Computed values

compound	symmetry	system	functional	remark	surface energy σ [J m-2]
W₂MgCN₂	#194	(0001) face	r²SCAN	-	2.77
Sc4TiGe3	P-31m	(0001) surface	r²SCAN	-	1.35
Zr₆SiBr₁₂	#148	(134̄1) face	r2SCAN+rVV10	perhaps lowered by a distortion	0.33
ZnCuAgGeS₄	#82	(101) face	r²SCAN	-	0.48
AlAuTe₂	#122	(100) face	r²SCAN	-	0.23
In₁₆PbSe₇S₁₆	#8	(201̄) face	r²SCAN	may be polar	0.35
BiSr₂BaI₂Br	#123	(110) face	r²SCAN	-	0.30
Sr₄GeP₄	#218	(210) face	r²SCAN	may be polar	0.79
β-cristobalite-type GeO2	I-42d	(310) surface	r²SCAN	-	0.99
Mn2SnO6	Pbcn	(110) surface	r²SCAN	-	1.45
InAgGeS₄	#33	(100) face	r²SCAN	-	0.39
SrPd2As2	P4/mmm	(112) surface	r²SCAN	-	0.71